According to r2SCAN, a substitutional beryllium impurity at the silicon site (BeSi) in ordered Ge0.25Si0.75 [P-4m2, #115] (an ordered alloy, on the 2g site with 2 Si + 2 Ge neighbours at a mean 2.38 Å) has a shortest Be–Si bond length, q = -1 of 2.21 Å and a beryllium displacement from the lattice site in the -1 charge state of 0.04 Å.